With scalar-relativistic r2SCAN, we obtain for the Cr + Pb system (two neutral atoms in free space) (lowest electronic state found, relative to the separated-atom limit) (remark: not checked against measurements; lacks spin-orbit coupling, which matters here) a pair interaction energy at an interatomic distance of 1.6 Å of 16.05 eV, a pair interaction energy at an interatomic distance of 1.8 Å of 6.216 eV, a pair interaction energy at an interatomic distance of 2 Å of 1.885 eV, a pair interaction energy at an interatomic distance of 2.2 Å of 0.054 eV and a pair interaction energy at an interatomic distance of 2.4 Å of -0.799 eV.

With scalar-relativistic PBE0, we obtain for the Ru + Au system (two neutral atoms in free space) (lowest electronic state found, relative to the separated-atom limit) (remark: not checked against measurements) a pair interaction energy at an interatomic distance of 0.9 Å of 428.1 eV, a pair interaction energy at an interatomic distance of 1 Å of 261.0 eV, a pair interaction energy at an interatomic distance of 1.1 Å of 162.4 eV, a pair interaction energy at an interatomic distance of 1.2 Å of 102.8 eV, a pair interaction energy at an interatomic distance of 1.3 Å of 65.80 eV and a pair interaction energy at an interatomic distance of 1.4 Å of 41.96 eV.

Calculations on the Ge + Nb system (two neutral atoms in free space) (lowest electronic state found, relative to the separated-atom limit) with scalar-relativistic LDA (remark: not checked against measurements) yield a pair interaction energy at an interatomic distance of 2.2 Å of -3.459 eV.

With scalar-relativistic LDA, we obtain for the Ca + In system (two neutral atoms in free space) (lowest electronic state found, relative to the separated-atom limit) (remark: not checked against measurements) a pair interaction energy at an interatomic distance of 2 Å of 3.328 eV, a pair interaction energy at an interatomic distance of 2.2 Å of 1.182 eV, a pair interaction energy at an interatomic distance of 2.4 Å of 0.091 eV, a pair interaction energy at an interatomic distance of 2.6 Å of -0.390 eV and a pair interaction energy at an interatomic distance of 2.8 Å of -0.806 eV.

Calculations on the Na + Ir system (two neutral atoms in free space) (lowest electronic state found, relative to the separated-atom limit) with scalar-relativistic LDA (remark: not checked against measurements; lacks spin-orbit coupling, which matters here) yield a pair interaction energy at an interatomic distance of 0.9 Å of 150.3 eV, a pair interaction energy at an interatomic distance of 1 Å of 93.63 eV, a pair interaction energy at an interatomic distance of 1.1 Å of 57.80 eV, a pair interaction energy at an interatomic distance of 1.2 Å of 35.44 eV, a pair interaction energy at an interatomic distance of 1.3 Å of 21.68 eV and a pair interaction energy at an interatomic distance of 1.4 Å of 13.30 eV.

Calculations on the S + Ga system (two neutral atoms in free space) (lowest electronic state found, relative to the separated-atom limit) with scalar-relativistic LDA (remark: not checked against measurements) yield a pair interaction energy at an interatomic distance of 1.8 Å of -3.749 eV and a pair interaction energy at an interatomic distance of 2 Å of -4.574 eV.

Calculations on the Zr + Xe system (two neutral atoms in free space) (lowest electronic state found, relative to the separated-atom limit) with scalar-relativistic LDA (remark: not checked against measurements) yield a pair interaction energy at an interatomic distance of 2.4 Å of 0.828 eV, a pair interaction energy at an interatomic distance of 2.6 Å of 0.082 eV, a pair interaction energy at an interatomic distance of 2.8 Å of -0.208 eV, a pair interaction energy at an interatomic distance of 3 Å of -0.273 eV and a pair interaction energy at an interatomic distance of 3.25 Å of -0.238 eV.

Calculations on the He + Cl system (two neutral atoms in free space) (lowest electronic state found, relative to the separated-atom limit) with scalar-relativistic PBE0 (remark: not checked against measurements) yield a pair interaction energy at an interatomic distance of 2 Å of 0.323 eV, a pair interaction energy at an interatomic distance of 2.2 Å of 0.144 eV, a pair interaction energy at an interatomic distance of 2.4 Å of 0.060 eV and a pair interaction energy at an interatomic distance of 2.6 Å of 0.021 eV.

With scalar-relativistic r2SCAN, we obtain for the Al + Hg system (two neutral atoms in free space) (lowest electronic state found, relative to the separated-atom limit) (remark: not checked against measurements) a pair interaction energy at an interatomic distance of 1.2 Å of 54.20 eV, a pair interaction energy at an interatomic distance of 1.3 Å of 35.78 eV, a pair interaction energy at an interatomic distance of 1.4 Å of 23.71 eV, a pair interaction energy at an interatomic distance of 1.5 Å of 15.75 eV, a pair interaction energy at an interatomic distance of 1.6 Å of 10.41 eV and a pair interaction energy at an interatomic distance of 1.8 Å of 4.330 eV.

With scalar-relativistic r2SCAN, we obtain for the F + Te system (two neutral atoms in free space) (lowest electronic state found, relative to the separated-atom limit) (remark: not checked against measurements) a pair interaction energy at an interatomic distance of 1.8 Å of -3.476 eV.

Calculations on the Si + W system (two neutral atoms in free space) (lowest electronic state found, relative to the separated-atom limit) with scalar-relativistic r2SCAN (remark: not checked against measurements; lacks spin-orbit coupling, which matters here) yield a pair interaction energy at an interatomic distance of 1.5 Å of 10.69 eV, a pair interaction energy at an interatomic distance of 1.6 Å of 5.628 eV, a pair interaction energy at an interatomic distance of 1.8 Å of 0.063 eV, a pair interaction energy at an interatomic distance of 2 Å of -2.144 eV and a pair interaction energy at an interatomic distance of 2.2 Å of -2.866 eV.

With scalar-relativistic CCSD(T), we obtain for the Ru + Cd system (two neutral atoms in free space) (lowest electronic state found, relative to the separated-atom limit) (remark: not checked against measurements) a pair interaction energy at an interatomic distance of 2.6 Å of -0.395 eV.

With scalar-relativistic CCSD(T), we obtain for the Sr + Hg system (two neutral atoms in free space) (lowest electronic state found, relative to the separated-atom limit) (remark: not checked against measurements) a pair interaction energy at an interatomic distance of 0.45 Å of 5003.8 eV, a pair interaction energy at an interatomic distance of 0.5 Å of 3557.4 eV, a pair interaction energy at an interatomic distance of 0.6 Å of 1931.5 eV, a pair interaction energy at an interatomic distance of 0.7 Å of 1133.3 eV, a pair interaction energy at an interatomic distance of 0.8 Å of 687.5 eV and a pair interaction energy at an interatomic distance of 0.9 Å of 422.9 eV.

With scalar-relativistic MP2, we obtain for the Al + Ca system (two neutral atoms in free space) (lowest electronic state found, relative to the separated-atom limit) (remark: not checked against measurements) a pair interaction energy at an interatomic distance of 1.1 Å of 54.95 eV, a pair interaction energy at an interatomic distance of 1.2 Å of 37.40 eV, a pair interaction energy at an interatomic distance of 1.3 Å of 25.45 eV, a pair interaction energy at an interatomic distance of 1.4 Å of 18.02 eV, a pair interaction energy at an interatomic distance of 1.5 Å of 13.16 eV and a pair interaction energy at an interatomic distance of 1.6 Å of 9.899 eV.

With scalar-relativistic Hartree-Fock, we obtain for the Ti + In system (two neutral atoms in free space) (lowest electronic state found, relative to the separated-atom limit) (remark: not checked against measurements) a pair interaction energy at an interatomic distance of 1.2 Å of 71.86 eV, a pair interaction energy at an interatomic distance of 1.3 Å of 49.79 eV, a pair interaction energy at an interatomic distance of 1.4 Å of 34.82 eV, a pair interaction energy at an interatomic distance of 1.5 Å of 24.68 eV, a pair interaction energy at an interatomic distance of 1.6 Å of 17.52 eV and a pair interaction energy at an interatomic distance of 1.8 Å of 8.650 eV.

Calculations on an isolated pair of neutral C and Na atoms (lowest electronic state found, relative to the separate atoms) with scalar-relativistic r2SCAN (remark: not checked against measurements) yield a pair interaction energy at an interatomic distance of 0.7 Å of 65.90 eV, a pair interaction energy at an interatomic distance of 0.8 Å of 41.36 eV, a pair interaction energy at an interatomic distance of 0.9 Å of 27.12 eV, a pair interaction energy at an interatomic distance of 1 Å of 18.57 eV, a pair interaction energy at an interatomic distance of 1.1 Å of 13.05 eV and a pair interaction energy at an interatomic distance of 1.2 Å of 9.227 eV.

Calculations on an isolated pair of neutral Xe and Os atoms (lowest electronic state found, relative to the separate atoms) with scalar-relativistic MP2 (remark: not checked against measurements) yield a pair interaction energy at an interatomic distance of 1.1 Å of 215.3 eV.

With scalar-relativistic Hartree-Fock, we obtain for the Co + Hf system (two neutral atoms in free space) (lowest electronic state found, relative to the separated-atom limit) (remark: not checked against measurements) a pair interaction energy at an interatomic distance of 0.7 Å of 682.5 eV, a pair interaction energy at an interatomic distance of 0.8 Å of 377.5 eV and a pair interaction energy at an interatomic distance of 0.9 Å of 216.4 eV.

Calculations on the Cu + Hg system (two neutral atoms in free space) (lowest electronic state found, relative to the separated-atom limit) with scalar-relativistic MP2 (remark: not checked against measurements) yield a pair interaction energy at an interatomic distance of 0.8 Å of 483.4 eV, a pair interaction energy at an interatomic distance of 0.9 Å of 297.2 eV, a pair interaction energy at an interatomic distance of 1 Å of 187.9 eV, a pair interaction energy at an interatomic distance of 1.1 Å of 120.7 eV, a pair interaction energy at an interatomic distance of 1.2 Å of 77.05 eV and a pair interaction energy at an interatomic distance of 1.3 Å of 49.30 eV.

With scalar-relativistic LDA, we obtain for the Zr + I system (two neutral atoms in free space) (lowest electronic state found, relative to the separated-atom limit) (remark: not checked against measurements) a pair interaction energy at an interatomic distance of 2.4 Å of -3.955 eV.

With scalar-relativistic LDA, we obtain for the Mn + Zn system (two neutral atoms in free space) (lowest electronic state found, relative to the separated-atom limit) (remark: not checked against measurements) a pair interaction energy at an interatomic distance of 2 Å of 0.816 eV, a pair interaction energy at an interatomic distance of 2.2 Å of 0.178 eV, a pair interaction energy at an interatomic distance of 2.4 Å of -0.182 eV, a pair interaction energy at an interatomic distance of 2.6 Å of -0.317 eV and a pair interaction energy at an interatomic distance of 2.8 Å of -0.345 eV.

With scalar-relativistic ωB97M-V, we obtain for the H + Te system (two neutral atoms in free space) (lowest electronic state found, relative to the separated-atom limit) (remark: not checked against measurements) a pair interaction energy at an interatomic distance of 0.05 Å of 9689.3 eV, a pair interaction energy at an interatomic distance of 0.07 Å of 6046.8 eV, a pair interaction energy at an interatomic distance of 0.1 Å of 3509.3 eV, a pair interaction energy at an interatomic distance of 0.125 Å of 2427.1 eV, a pair interaction energy at an interatomic distance of 0.15 Å of 1772.3 eV and a pair interaction energy at an interatomic distance of 0.2 Å of 1058.8 eV.

With scalar-relativistic Hartree-Fock, we obtain for the Sr + In system (two neutral atoms in free space) (lowest electronic state found, relative to the separated-atom limit) (remark: not checked against measurements) a pair interaction energy at an interatomic distance of 0.7 Å of 948.3 eV, a pair interaction energy at an interatomic distance of 0.8 Å of 574.7 eV, a pair interaction energy at an interatomic distance of 0.9 Å of 353.8 eV, a pair interaction energy at an interatomic distance of 1 Å of 226.4 eV, a pair interaction energy at an interatomic distance of 1.1 Å of 150.4 eV and a pair interaction energy at an interatomic distance of 1.2 Å of 102.8 eV.

Calculations on the Ca + Nb system (two neutral atoms in free space) (lowest electronic state found, relative to the separated-atom limit) with scalar-relativistic Hartree-Fock (remark: not checked against measurements) yield a pair interaction energy at an interatomic distance of 1.2 Å of 60.15 eV, a pair interaction energy at an interatomic distance of 1.3 Å of 41.40 eV, a pair interaction energy at an interatomic distance of 1.4 Å of 28.57 eV, a pair interaction energy at an interatomic distance of 1.5 Å of 19.86 eV, a pair interaction energy at an interatomic distance of 1.6 Å of 13.96 eV and a pair interaction energy at an interatomic distance of 1.8 Å of 7.200 eV.

Calculations on the Mo + Xe system (two neutral atoms in free space) (lowest electronic state found, relative to the separated-atom limit) with scalar-relativistic MP2 (remark: not checked against measurements) yield a pair interaction energy at an interatomic distance of 1.4 Å of 59.23 eV, a pair interaction energy at an interatomic distance of 1.5 Å of 40.35 eV, a pair interaction energy at an interatomic distance of 1.6 Å of 27.39 eV, a pair interaction energy at an interatomic distance of 1.8 Å of 12.68 eV, a pair interaction energy at an interatomic distance of 2 Å of 6.222 eV and a pair interaction energy at an interatomic distance of 2.4 Å of 1.498 eV.

Calculations on the Cl + Rh system (two neutral atoms in free space) (lowest electronic state found, relative to the separated-atom limit) with scalar-relativistic ωB97M-V (remark: not checked against measurements) yield a pair interaction energy at an interatomic distance of 0.6 Å of 793.4 eV, a pair interaction energy at an interatomic distance of 0.7 Å of 480.5 eV, a pair interaction energy at an interatomic distance of 0.8 Å of 289.9 eV, a pair interaction energy at an interatomic distance of 0.9 Å of 172.4 eV, a pair interaction energy at an interatomic distance of 1 Å of 104.2 eV and a pair interaction energy at an interatomic distance of 1.1 Å of 64.03 eV.

With scalar-relativistic LDA, we obtain for the Ti + Mn system (two neutral atoms in free space) (lowest electronic state found, relative to the separated-atom limit) (remark: not checked against measurements) a pair interaction energy at an interatomic distance of 0.5 Å of 1019.0 eV, a pair interaction energy at an interatomic distance of 0.6 Å of 521.0 eV, a pair interaction energy at an interatomic distance of 0.7 Å of 273.1 eV, a pair interaction energy at an interatomic distance of 0.8 Å of 148.2 eV, a pair interaction energy at an interatomic distance of 0.9 Å of 82.21 eV and a pair interaction energy at an interatomic distance of 1 Å of 44.90 eV.

With scalar-relativistic r2SCAN, we obtain for an isolated pair of neutral Li and Ne atoms (lowest electronic state found, relative to the separate atoms) (remark: not checked against measurements) a pair interaction energy at an interatomic distance of 2 Å of 0.179 eV, a pair interaction energy at an interatomic distance of 2.2 Å of 0.133 eV, a pair interaction energy at an interatomic distance of 2.4 Å of 0.101 eV, a pair interaction energy at an interatomic distance of 2.6 Å of 0.075 eV and a pair interaction energy at an interatomic distance of 2.8 Å of 0.052 eV.

With scalar-relativistic PBE0, we obtain for the He + N system (two neutral atoms in free space) (lowest electronic state found, relative to the separated-atom limit) (remark: not checked against measurements) a pair interaction energy at an interatomic distance of 2 Å of 0.250 eV, a pair interaction energy at an interatomic distance of 2.2 Å of 0.112 eV, a pair interaction energy at an interatomic distance of 2.4 Å of 0.048 eV and a pair interaction energy at an interatomic distance of 2.6 Å of 0.018 eV.

With scalar-relativistic Hartree-Fock, we obtain for the Br + Kr system (two neutral atoms in free space) (lowest electronic state found, relative to the separated-atom limit) (remark: not checked against measurements) a pair interaction energy at an interatomic distance of 0.7 Å of 641.1 eV, a pair interaction energy at an interatomic distance of 0.8 Å of 393.7 eV, a pair interaction energy at an interatomic distance of 0.9 Å of 256.9 eV, a pair interaction energy at an interatomic distance of 1 Å of 173.6 eV, a pair interaction energy at an interatomic distance of 1.1 Å of 118.6 eV and a pair interaction energy at an interatomic distance of 1.2 Å of 81.39 eV.

Calculations on the K + Mn system (two neutral atoms in free space) (lowest electronic state found, relative to the separated-atom limit) with scalar-relativistic r2SCAN (remark: not checked against measurements) yield a pair interaction energy at an interatomic distance of 1.1 Å of 47.28 eV, a pair interaction energy at an interatomic distance of 1.2 Å of 31.72 eV, a pair interaction energy at an interatomic distance of 1.3 Å of 21.27 eV, a pair interaction energy at an interatomic distance of 1.4 Å of 14.45 eV, a pair interaction energy at an interatomic distance of 1.5 Å of 10.10 eV and a pair interaction energy at an interatomic distance of 1.6 Å of 7.190 eV.

With scalar-relativistic LDA, we obtain for the K + Y system (two neutral atoms in free space) (lowest electronic state found, relative to the separated-atom limit) (remark: not checked against measurements) a pair interaction energy at an interatomic distance of 2 Å of 3.309 eV, a pair interaction energy at an interatomic distance of 2.2 Å of 1.473 eV, a pair interaction energy at an interatomic distance of 2.4 Å of 0.570 eV, a pair interaction energy at an interatomic distance of 2.6 Å of 0.081 eV, a pair interaction energy at an interatomic distance of 2.8 Å of -0.203 eV and a pair interaction energy at an interatomic distance of 3 Å of -0.354 eV.